Computed values

Ca3GeS (#74) by MACE-MPA-0 (machine-learned potential) → mean atomic volume 28.8 Å^3/atom
NbTaPN (#1) by PET-MAD-S 1.6 (machine-learned potential) → mean atomic volume 13.5 Å^3/atom